Calculations on a Cl atom (bonded to Si, and to Zn of the surface) of intact adsorbed SiH2Cl2 on hydroxylated w-ZnO(0001) with a bridging OH coverage of 5.6 nm⁻² (θ = 0.92 nm⁻²) with r2SCAN on r2SCAN+rVV10 geometries (remark: the slab has an unscreened polarization field; at best metastable, as a reacted form is lower; a bond of the surface opens) yield a Bader charge of Cl (ground state) of -0.74 e, a Bader charge of Cl (with the core hole, counting its charge) of -0.02 e and an adsorbate's gain of Bader electrons with the core hole (which overstates the charge transfer) of 0.19.
With r2SCAN on r2SCAN+rVV10 geometries, we obtain for a Cl atom (bonded to Hf, and to Ga of the surface) of intact adsorbed HfCl4 on clean β-Ga$_2$O$_3$(010) surface (θ = 0.73 nm⁻²) (remark: the surface is metastable, as it has a lower form; at best metastable, as a reacted form is lower; a bond of the surface opens) a Bader charge of Cl (ground state) of -0.59 e, a Bader charge of Cl (with the core hole, counting its charge) of 0.08 e and an adsorbate's gain of Bader electrons with the core hole (which overstates the charge transfer) of 0.27.
With r2SCAN on r2SCAN+rVV10 geometries, we obtain for a Cl atom (in Cl2Mo; bonded to Mo) of reacted MoCl5 (split into Cl2Mo (on Ta) and 3 × Cl (on Ta)) on bare θ-TaN(0001), ending in Ta (θ = 1.12 nm⁻²) (remark: the surface is metastable, as it has a lower form; other products may be lower) a Bader charge of Cl (ground state) of -0.60 e, a Bader charge of Cl (with the core hole, counting its charge) of -0.01 e and an adsorbate's gain of Bader electrons with the core hole (which overstates the charge transfer) of 0.88.
With r2SCAN on r2SCAN+rVV10 geometries, we obtain for a Cl atom (no bond to the surface; accepting 3 H bonds from O) of reacted SiCl4 (split into Cl3Si (on Hf and O) and Cl (with no bond to the surface)) on hydroxylated monoclinic HfO$_2$($\bar{1}$11) slab carrying 2.3 terminal OH groups, 2.3 bridging OH groups and 2.3 H$_2$O molecules per square nanometer of surface (θ = 0.76 nm⁻²) (remark: other products may be lower) a Bader charge of Cl (ground state) of -0.71 e, a Bader charge of Cl (with the core hole, counting its charge) of 0.07 e and an adsorbate's gain of Bader electrons with the core hole (which overstates the charge transfer) of 0.22.
With r2SCAN, we obtain for interstitial Cl in PtAl2 in Fm-3m (most stable site, Cl takes a site of Pt and pushes that atom out, Cl next to 8 Al, host Pt displaced off the lattice sites) a Bader charge of Cl of -1.09 e and a Bader volume of Cl of 24.7 Å³.
Calculations on a Cl atom (bonded to 3 Pd of the surface; one of 2 alike) of reacted Cl2 (split into 2 × Cl (on Pd)) on bare Pd(111) (coverage 0.95 per nm²) with r2SCAN on r2SCAN+rVV10 geometries (remark: other products may be lower) yield a Bader charge of Cl (ground state) of -0.38 e, a Bader charge of Cl (with the core hole, counting its charge) of 0.01 e and an adsorbate's gain of Bader electrons with the core hole (which overstates the charge transfer) of 0.63.
Calculations on a Cl atom (in Cl3Mo; bonded to Mo) of the adsorbed product of the step MoCl4* → MoCl3* + Cl* (earlier: MoCl5 dissociates at its bond to Cl) on clean Ir(111) (θ = 0.98 nm⁻²) with r2SCAN on r2SCAN+rVV10 geometries (remark: the product may have lower forms; a charge-transfer final state, so the main line may lie higher) yield a Bader charge of Cl (with the core hole, counting its charge) of 0.03 e and an adsorbate's gain of Bader electrons with the core hole (which overstates the charge transfer) of 0.89.
Calculations on a Cl atom (bonded to 3 La of the surface) of reacted SiCl4 (split into Cl3Si (on La and O) and Cl (on La)) on bare h-La$_2$O$_3$(0001) (θ = 0.83 nm⁻²) with r2SCAN on r2SCAN+rVV10 geometries (remark: other products may be lower; a little less sure, as it converged slowly) yield a Bader charge of Cl (with the core hole, counting its charge) of 0.01 e and an adsorbate's gain of Bader electrons with the core hole (which overstates the charge transfer) of 0.19.
With r2SCAN on r2SCAN+rVV10 geometries, we obtain for a Cl atom (bonded to W) of intact adsorbed WOCl4 on bare TiN(100) (coverage 0.86 per nm²) (remark: a charge-transfer final state, so the main line may lie higher) a Bader charge of Cl (with the core hole, counting its charge) of 0.03 e and an adsorbate's gain of Bader electrons with the core hole (which overstates the charge transfer) of 0.82.
Calculations on interstitial Cl in Ag in Fm-3m (most stable site, Cl next to 6 Ag) with r2SCAN yield a Bader charge of Cl of -0.56 e and a Bader volume of Cl of 16.4 Å³.
Calculations on a Cl atom (bonded to Hf; Cl-Hf 2.31 Å; one of 2 alike) of intact adsorbed HfCl4 on bare diamond(100), with symmetric dimers (2×1) (θ = 0.99 nm⁻²) with r2SCAN on r2SCAN+rVV10 geometries (remark: a lower magnetic state wasn't used) yield a Bader charge of Cl (ground state) of -0.57 e, a Bader charge of Cl (with the core hole, counting its charge) of 0.10 e and an adsorbate's gain of Bader electrons with the core hole (which overstates the charge transfer) of 0.18.